Relaxed structures from a DFT study of atomic I adsorbed on Ir(111) precovered with 1.9 hfac per nm²

They can include metastable forms and reference structures, such as a clean host or a free molecule. Learned potentials proposed many of the starting structures, and made any amorphous part.

A slab (C15F18H3IIr150O6), relaxed in rev-vdW-DF2 with the first 100 atoms held:
193
Lattice="13.643 0 0 -6.8215 11.8152 0 0 0 30" pbc="T T F"
Ir 1.364 0.788 6
Ir 4.093 0.788 6
Ir 6.821 0.788 6
Ir 9.55 0.788 6
Ir 12.279 0.788 6
Ir 0 3.151 6
Ir 2.729 3.151 6
Ir 5.457 3.151 6
Ir 8.186 3.151 6
Ir 10.914 3.151 6
Ir -1.364 5.514 6
Ir 1.364 5.514 6
Ir 4.093 5.514 6
Ir 6.822 5.514 6
Ir 9.55 5.514 6
Ir -2.729 7.877 6
Ir 0 7.877 6
Ir 2.729 7.877 6
Ir 5.457 7.877 6
Ir 8.186 7.877 6
Ir -4.093 10.24 6
Ir -1.364 10.24 6
Ir 1.364 10.24 6
Ir 4.093 10.24 6
Ir 6.822 10.24 6
Ir 0 0 8.228
Ir 2.729 0 8.228
Ir 5.457 0 8.228
Ir 8.186 0 8.228
Ir 10.914 0 8.228
Ir -1.364 2.363 8.228
Ir 1.364 2.363 8.228
Ir 4.093 2.363 8.228
Ir 6.822 2.363 8.228
Ir 9.55 2.363 8.228
Ir -2.729 4.726 8.228
Ir 0 4.726 8.228
Ir 2.729 4.726 8.228
Ir 5.457 4.726 8.228
Ir 8.186 4.726 8.228
Ir -4.093 7.089 8.228
Ir -1.364 7.089 8.228
Ir 1.364 7.089 8.228
Ir 4.093 7.089 8.228
Ir 6.821 7.089 8.228
Ir -5.457 9.452 8.228
Ir -2.729 9.452 8.228
Ir 0 9.452 8.228
Ir 2.729 9.452 8.228
Ir 5.457 9.452 8.228
Ir 0 1.575 10.456
Ir 2.729 1.575 10.456
Ir 5.457 1.575 10.456
Ir 8.186 1.575 10.456
Ir 10.914 1.575 10.456
Ir -1.364 3.938 10.456
Ir 1.364 3.938 10.456
Ir 4.093 3.938 10.456
Ir 6.822 3.938 10.456
Ir 9.55 3.938 10.456
Ir -2.729 6.301 10.456
Ir 0 6.301 10.456
Ir 2.729 6.301 10.456
Ir 5.457 6.301 10.456
Ir 8.186 6.301 10.456
Ir -4.093 8.665 10.456
Ir -1.364 8.665 10.456
Ir 1.364 8.665 10.456
Ir 4.093 8.665 10.456
Ir 6.821 8.665 10.456
Ir -5.457 11.027 10.456
Ir -2.729 11.027 10.456
Ir 0 11.027 10.456
Ir 2.729 11.027 10.456
Ir 5.457 11.027 10.456
Ir 1.364 0.788 12.684
Ir 4.093 0.788 12.684
Ir 6.821 0.788 12.684
Ir 9.55 0.788 12.684
Ir 12.279 0.788 12.684
Ir 0 3.151 12.684
Ir 2.729 3.151 12.684
Ir 5.457 3.151 12.684
Ir 8.186 3.151 12.684
Ir 10.914 3.151 12.684
Ir -1.364 5.514 12.684
Ir 1.364 5.514 12.684
Ir 4.093 5.514 12.684
Ir 6.822 5.514 12.684
Ir 9.55 5.514 12.684
Ir -2.729 7.877 12.684
Ir 0 7.877 12.684
Ir 2.729 7.877 12.684
Ir 5.457 7.877 12.684
Ir 8.186 7.877 12.684
Ir -4.093 10.24 12.684
Ir -1.364 10.24 12.684
Ir 1.364 10.24 12.684
Ir 4.093 10.24 12.684
Ir 6.822 10.24 12.684
Ir 0.016 0.006 14.926
Ir 5.457 0.01 14.894
Ir 8.193 0.006 14.881
Ir 10.925 0.009 14.889
Ir -1.368 2.373 14.9
Ir 1.357 2.353 14.936
Ir 4.094 2.354 14.925
Ir 6.825 2.369 14.896
Ir 9.566 2.376 14.916
Ir -0.015 4.732 14.93
Ir 2.73 4.716 14.897
Ir 5.464 4.705 14.926
Ir 10.911 4.724 14.916
Ir -1.367 7.09 14.889
Ir 1.355 7.087 14.898
Ir 4.095 7.078 14.874
Ir 6.829 7.082 14.905
Ir 9.533 7.092 14.921
Ir -2.729 9.442 14.926
Ir 2.721 9.442 14.913
Ir 5.466 9.444 14.902
Ir 8.182 9.442 14.901
Ir -0.004 9.45 14.902
Ir -4.1 11.808 14.922
Ir 8.19 4.727 14.961
Ir 5.442 10.988 17.042
Ir -0.007 1.549 17.092
Ir 8.216 1.527 17.058
Ir 2.744 1.575 17.123
Ir 6.813 3.926 17.097
Ir 9.548 3.915 17.121
Ir 1.36 3.971 17.052
Ir -2.729 6.326 17.061
Ir -0.001 6.265 17.109
Ir 2.749 6.297 17.066
Ir 5.415 6.314 17.055
Ir 8.2 6.313 17.126
Ir 4.087 8.647 17.069
Ir -1.398 8.696 17.1
Ir 1.415 8.703 17.116
Ir -5.439 11.034 17.091
Ir -2.68 11.049 17.06
Ir 2.739 11.024 17.07
Ir 0.017 11.064 17.061
Ir 10.934 1.54 17.195
Ir 5.484 1.579 17.205
Ir 4.057 3.947 17.182
Ir -1.371 3.956 17.195
Ir 6.776 8.644 17.174
Ir -4.095 8.691 17.205
O -0.494 1.363 19.027
O 6.707 3.419 19.038
O -5.074 10.691 19.027
C 11.857 1.83 19.114
C 5.647 2.542 19.113
C -4.863 9.331 19.114
O 2.572 1.78 19.193
O 9.641 4.103 19.202
O 7.877 6.301 19.195
C 7.378 8.664 19.248
C -1.699 3.389 19.26
C 4.35 3.413 19.254
I 0.037 7.888 19.294
C 7.319 7.296 19.722
C 3.167 2.735 19.75
C 10.745 4.02 19.787
H 6.726 9.329 19.832
H -0.818 3.626 19.874
H 4.595 4.298 19.858
F 4.298 11.559 20.052
F 7.053 0.893 20.153
F -2.777 9.797 20.201
C 11.193 1.077 20.287
C 5.912 1.601 20.308
C -3.931 9.104 20.318
F 4.9 0.718 20.497
F 9.935 1.52 20.53
F -3.611 7.794 20.475
F 1.743 4.343 20.711
F 5.208 7.439 20.785
C 2.486 3.241 21.042
C 6.476 6.988 20.982
F -1.915 5.675 21.148
C 10.804 4.673 21.188
F 6.418 5.676 21.239
F 11.911 1.235 21.422
F 6.036 2.319 21.452
F -4.526 9.511 21.465
F 1.668 2.33 21.571
F 9.629 5.186 21.558
F 3.384 3.619 21.968
F 11.205 3.792 22.122
F 6.978 7.621 22.06

A slab (C15F18H3IIr150O6), relaxed in rev-vdW-DF2 with the first 100 atoms held:
193
Lattice="13.643 0 0 -6.8215 11.8152 0 0 0 30" pbc="T T F"
Ir 1.364 0.788 6
Ir 4.093 0.788 6
Ir 6.821 0.788 6
Ir 9.55 0.788 6
Ir 12.279 0.788 6
Ir 0 3.151 6
Ir 2.729 3.151 6
Ir 5.457 3.151 6
Ir 8.186 3.151 6
Ir 10.914 3.151 6
Ir -1.364 5.514 6
Ir 1.364 5.514 6
Ir 4.093 5.514 6
Ir 6.822 5.514 6
Ir 9.55 5.514 6
Ir -2.729 7.877 6
Ir 0 7.877 6
Ir 2.729 7.877 6
Ir 5.457 7.877 6
Ir 8.186 7.877 6
Ir -4.093 10.24 6
Ir -1.364 10.24 6
Ir 1.364 10.24 6
Ir 4.093 10.24 6
Ir 6.822 10.24 6
Ir 0 0 8.228
Ir 2.729 0 8.228
Ir 5.457 0 8.228
Ir 8.186 0 8.228
Ir 10.914 0 8.228
Ir -1.364 2.363 8.228
Ir 1.364 2.363 8.228
Ir 4.093 2.363 8.228
Ir 6.822 2.363 8.228
Ir 9.55 2.363 8.228
Ir -2.729 4.726 8.228
Ir 0 4.726 8.228
Ir 2.729 4.726 8.228
Ir 5.457 4.726 8.228
Ir 8.186 4.726 8.228
Ir -4.093 7.089 8.228
Ir -1.364 7.089 8.228
Ir 1.364 7.089 8.228
Ir 4.093 7.089 8.228
Ir 6.821 7.089 8.228
Ir -5.457 9.452 8.228
Ir -2.729 9.452 8.228
Ir 0 9.452 8.228
Ir 2.729 9.452 8.228
Ir 5.457 9.452 8.228
Ir 0 1.575 10.456
Ir 2.729 1.575 10.456
Ir 5.457 1.575 10.456
Ir 8.186 1.575 10.456
Ir 10.914 1.575 10.456
Ir -1.364 3.938 10.456
Ir 1.364 3.938 10.456
Ir 4.093 3.938 10.456
Ir 6.822 3.938 10.456
Ir 9.55 3.938 10.456
Ir -2.729 6.301 10.456
Ir 0 6.301 10.456
Ir 2.729 6.301 10.456
Ir 5.457 6.301 10.456
Ir 8.186 6.301 10.456
Ir -4.093 8.665 10.456
Ir -1.364 8.665 10.456
Ir 1.364 8.665 10.456
Ir 4.093 8.665 10.456
Ir 6.821 8.665 10.456
Ir -5.457 11.027 10.456
Ir -2.729 11.027 10.456
Ir 0 11.027 10.456
Ir 2.729 11.027 10.456
Ir 5.457 11.027 10.456
Ir 1.364 0.788 12.684
Ir 4.093 0.788 12.684
Ir 6.821 0.788 12.684
Ir 9.55 0.788 12.684
Ir 12.279 0.788 12.684
Ir 0 3.151 12.684
Ir 2.729 3.151 12.684
Ir 5.457 3.151 12.684
Ir 8.186 3.151 12.684
Ir 10.914 3.151 12.684
Ir -1.364 5.514 12.684
Ir 1.364 5.514 12.684
Ir 4.093 5.514 12.684
Ir 6.822 5.514 12.684
Ir 9.55 5.514 12.684
Ir -2.729 7.877 12.684
Ir 0 7.877 12.684
Ir 2.729 7.877 12.684
Ir 5.457 7.877 12.684
Ir 8.186 7.877 12.684
Ir -4.093 10.24 12.684
Ir -1.364 10.24 12.684
Ir 1.364 10.24 12.684
Ir 4.093 10.24 12.684
Ir 6.822 10.24 12.684
Ir 2.723 0.013 14.898
Ir 5.458 0.021 14.913
Ir 8.197 0 14.893
Ir 12.265 2.348 14.911
Ir 1.365 2.371 14.913
Ir 4.082 2.372 14.905
Ir 6.805 2.369 14.943
Ir 9.562 2.366 14.919
Ir 0.009 4.732 14.929
Ir 2.728 4.722 14.901
Ir 5.46 4.713 14.924
Ir 8.184 4.72 14.903
Ir 10.907 4.729 14.901
Ir -1.374 7.082 14.917
Ir 1.364 7.095 14.893
Ir 4.098 7.104 14.908
Ir 6.83 7.08 14.898
Ir 9.548 7.069 14.919
Ir -5.455 9.449 14.884
Ir -2.718 9.445 14.915
Ir 0.004 9.45 14.893
Ir 2.74 9.455 14.943
Ir 5.454 9.458 14.912
Ir 4.099 11.807 14.902
Ir 6.812 11.807 14.906
Ir 8.173 1.575 17.044
Ir -1.36 3.925 17.047
Ir 2.744 6.308 17.045
Ir 5.45 1.524 17.12
Ir 0.012 1.552 17.068
Ir 10.912 1.607 17.112
Ir 1.329 3.922 17.13
Ir 6.778 3.941 17.105
Ir 9.563 3.94 17.136
Ir 4.059 3.957 17.149
Ir -2.752 6.314 17.121
Ir 0.002 6.266 17.087
Ir 5.442 6.323 17.051
Ir -4.121 8.666 17.075
Ir -1.41 8.707 17.108
Ir 1.391 8.699 17.1
Ir 4.092 8.654 17.147
Ir 6.85 8.663 17.065
Ir -5.46 11.019 17.075
Ir -2.755 10.995 17.06
Ir 0.011 11.04 17.059
Ir 2.733 1.552 17.19
Ir 8.145 6.287 17.202
Ir 5.484 11.014 17.194
Ir 2.724 11.07 17.191
O 10.443 1.263 19.041
O 6.929 4.426 19.047
O 4.914 1.384 19.054
C 3.637 1.896 19.111
C 8.009 5.282 19.11
C 3.418 11.716 19.117
C 3.777 3.45 19.23
O 1.48 4.191 19.215
C 9.28 4.39 19.224
O -2.602 6.032 19.216
C 4.83 11.043 19.245
I 0.031 7.881 19.282
O 4.367 8.674 19.253
C 2.622 4.158 19.74
C 10.479 5.022 19.719
H 9.034 3.475 19.78
H 4.692 3.682 19.795
C 4.809 9.703 19.811
H 5.469 11.715 19.838
F 8.038 0.177 20.046
F 6.548 6.787 20.229
F -3.897 11.681 20.174
C 2.915 1.21 20.291
C 7.77 6.221 20.306
C 2.448 11.495 20.299
F 1.62 1.605 20.405
F 8.692 7.207 20.394
F -1.407 3.645 20.489
F 3.28 6.227 20.642
F 2.299 10.174 20.601
C -2.414 4.436 20.94
C 2.76 5.026 21.013
F 6.76 9.473 21.107
C 5.408 9.506 21.226
F 9.721 0.296 21.413
F 3.527 1.519 21.462
F 7.821 5.525 21.474
F 1.569 5.247 21.591
F 10.431 3.696 21.724
F -1.871 5.42 21.682
F 4.986 8.379 21.805
F 3.585 4.474 21.916
F 5.096 10.542 22.031

A slab (C15F18H3IIr150O6), relaxed in rev-vdW-DF2 with the first 100 atoms held:
193
Lattice="13.643 0 0 -6.8215 11.8152 0 0 0 30" pbc="T T F"
Ir 1.364 0.788 6
Ir 4.093 0.788 6
Ir 6.821 0.788 6
Ir 9.55 0.788 6
Ir 12.279 0.788 6
Ir 0 3.151 6
Ir 2.729 3.151 6
Ir 5.457 3.151 6
Ir 8.186 3.151 6
Ir 10.914 3.151 6
Ir -1.364 5.514 6
Ir 1.364 5.514 6
Ir 4.093 5.514 6
Ir 6.822 5.514 6
Ir 9.55 5.514 6
Ir -2.729 7.877 6
Ir 0 7.877 6
Ir 2.729 7.877 6
Ir 5.457 7.877 6
Ir 8.186 7.877 6
Ir -4.093 10.24 6
Ir -1.364 10.24 6
Ir 1.364 10.24 6
Ir 4.093 10.24 6
Ir 6.822 10.24 6
Ir 0 0 8.228
Ir 2.729 0 8.228
Ir 5.457 0 8.228
Ir 8.186 0 8.228
Ir 10.914 0 8.228
Ir -1.364 2.363 8.228
Ir 1.364 2.363 8.228
Ir 4.093 2.363 8.228
Ir 6.822 2.363 8.228
Ir 9.55 2.363 8.228
Ir -2.729 4.726 8.228
Ir 0 4.726 8.228
Ir 2.729 4.726 8.228
Ir 5.457 4.726 8.228
Ir 8.186 4.726 8.228
Ir -4.093 7.089 8.228
Ir -1.364 7.089 8.228
Ir 1.364 7.089 8.228
Ir 4.093 7.089 8.228
Ir 6.821 7.089 8.228
Ir -5.457 9.452 8.228
Ir -2.729 9.452 8.228
Ir 0 9.452 8.228
Ir 2.729 9.452 8.228
Ir 5.457 9.452 8.228
Ir 0 1.575 10.456
Ir 2.729 1.575 10.456
Ir 5.457 1.575 10.456
Ir 8.186 1.575 10.456
Ir 10.914 1.575 10.456
Ir -1.364 3.938 10.456
Ir 1.364 3.938 10.456
Ir 4.093 3.938 10.456
Ir 6.822 3.938 10.456
Ir 9.55 3.938 10.456
Ir -2.729 6.301 10.456
Ir 0 6.301 10.456
Ir 2.729 6.301 10.456
Ir 5.457 6.301 10.456
Ir 8.186 6.301 10.456
Ir -4.093 8.665 10.456
Ir -1.364 8.665 10.456
Ir 1.364 8.665 10.456
Ir 4.093 8.665 10.456
Ir 6.821 8.665 10.456
Ir -5.457 11.027 10.456
Ir -2.729 11.027 10.456
Ir 0 11.027 10.456
Ir 2.729 11.027 10.456
Ir 5.457 11.027 10.456
Ir 1.364 0.788 12.684
Ir 4.093 0.788 12.684
Ir 6.821 0.788 12.684
Ir 9.55 0.788 12.684
Ir 12.279 0.788 12.684
Ir 0 3.151 12.684
Ir 2.729 3.151 12.684
Ir 5.457 3.151 12.684
Ir 8.186 3.151 12.684
Ir 10.914 3.151 12.684
Ir -1.364 5.514 12.684
Ir 1.364 5.514 12.684
Ir 4.093 5.514 12.684
Ir 6.822 5.514 12.684
Ir 9.55 5.514 12.684
Ir -2.729 7.877 12.684
Ir 0 7.877 12.684
Ir 2.729 7.877 12.684
Ir 5.457 7.877 12.684
Ir 8.186 7.877 12.684
Ir -4.093 10.24 12.684
Ir -1.364 10.24 12.684
Ir 1.364 10.24 12.684
Ir 4.093 10.24 12.684
Ir 6.822 10.24 12.684
Ir 2.729 0.001 14.883
Ir 10.905 0 14.906
Ir 1.363 2.362 14.886
Ir 4.087 2.37 14.93
Ir 6.835 2.361 14.898
Ir 9.557 2.35 14.923
Ir 12.274 2.353 14.929
Ir -2.732 4.74 14.899
Ir 2.735 4.734 14.904
Ir 5.443 4.726 14.923
Ir 8.187 4.725 14.883
Ir -0.001 4.753 14.9
Ir -4.085 7.1 14.92
Ir -1.367 7.102 14.905
Ir 1.355 7.085 14.941
Ir 4.083 7.081 14.903
Ir 6.811 7.077 14.899
Ir -2.724 9.443 14.906
Ir 2.735 9.448 14.942
Ir 5.436 9.435 14.899
Ir -5.447 9.454 14.93
Ir 0.003 9.46 14.94
Ir -6.821 11.814 14.886
Ir -1.339 11.803 14.9
Ir 1.375 11.81 14.904
Ir 5.452 1.583 17.047
Ir -1.365 3.931 17.049
Ir 1.346 3.939 17.041
Ir -2.721 11.042 17.041
Ir 5.461 11.014 17.042
Ir -0.032 1.601 17.091
Ir 2.764 1.592 17.092
Ir 10.91 1.601 17.132
Ir 4.117 3.93 17.136
Ir 6.843 3.951 17.074
Ir 9.527 3.951 17.08
Ir 0.002 6.269 17.12
Ir 8.187 6.274 17.076
Ir -4.114 8.648 17.13
Ir 1.363 8.665 17.069
Ir 4.118 8.685 17.12
Ir 6.83 8.665 17.05
Ir -5.468 10.988 17.09
Ir -0.032 11.04 17.123
Ir 8.157 1.583 17.198
Ir -2.724 6.277 17.202
Ir 2.728 6.289 17.155
Ir 5.475 6.323 17.204
Ir -1.377 8.671 17.16
Ir 2.738 11.035 17.16
C 7.998 0.629 19.117
O -0.53 6.11 19.061
C -1.81 6.615 19.12
C 4.723 6.941 19.118
O 4.523 8.302 19.059
O 0.096 11.59 19.06
O 11.079 1.331 19.215
O 3.798 3.92 19.216
C 3.307 6.282 19.239
C -1.676 8.171 19.242
O -3.968 8.92 19.216
C 2.452 11.545 19.241
I 1.371 0.781 19.279
C 10.468 0.368 19.748
C 3.266 4.929 19.748
H 2.663 6.954 19.821
H -0.774 8.395 19.827
C -2.83 8.877 19.751
H 2.19 10.654 19.826
F 6.585 2.231 20.205
F -2.484 4.587 20.204
F 6.814 7.369 20.21
C 7.768 1.59 20.302
C -2.524 5.931 20.305
C 5.67 6.66 20.304
F 8.743 2.525 20.404
F 5.997 5.349 20.404
F 9.821 6.304 20.409
F 1.294 4.014 20.673
F 5.41 10.915 20.674
F -2.599 11.034 20.683
C 2.471 4.594 21.033
C -2.728 9.727 21.041
C 4.332 11.663 21.034
F 7.76 0.896 21.473
F -1.918 6.27 21.475
F 5.069 7.01 21.474
F 11.59 0.869 21.791
F 3.147 3.722 21.799
F 2.191 5.685 21.763
F -1.666 9.395 21.791
F -3.839 9.605 21.785
F 3.521 10.892 21.775
